Simulation summary

SrLaMnNbO$_{6}$ (Pc, no. 7), (010) face; r2SCAN+U; IP: 4.98 eV
MoO$_{2}$F (I4/m, no. 87); r2SCAN+U (remark: the magnetic order is undecided); maximum magnetic moment on an individual atom: 0.43 μ_B; saturation magnetic polarisation J$_{s}$: 0.21 T; energy gain of the FM state over the most stable alternative spin configuration: 0.0 meV per magnetic atom
CsSbTe (P2$_{1}$/m, no. 11), (001) face; PBEsol; work function φ: 3.42 eV
Pd$_{5}$SnTe$_{2}$ (I4/mmm, no. 139); r2SCAN+rVV10; incompressibility: 55 GPa